Simulation summary

r²SCAN+rVV10 predicts that a V₂B₃(111) [Cmcm]/SnS₂(0001) [P3̄m1] junction (remark: this method failed a lab check: work of separation) has an interface separation energy of 1.95 J/m2. r²SCAN+rVV10 gives a MoSe₂(0001) [P6₃/mmc]/Sr₃Ti₂O₇(001) [I4/mmm] junction an interface separation energy of 0.432 J/m2, a shortest interatomic distance across the interface of 3.27 Å and a potential step due to the interface dipole of 0.566 eV. r²SCAN+rVV10 gives a Ti₅Si₄(001) [P4₁2₁2]/MgCu₂(100) [Fd3̄m] junction an interface separation energy of 3.34 J/m2, a shortest interatomic distance across the interface of 2.31 Å and a contact potential difference (CPD) of -0.636 eV. r²SCAN+rVV10 predicts that a NbN(101̄1) [P6̄m2]/Pd₂₀Te₇(011̄2) [R3̄] junction has an interface separation energy of 3.33 J/m2, a shortest interatomic distance across the interface of 2.18 Å and a contact potential difference (CPD) of -1.17 eV.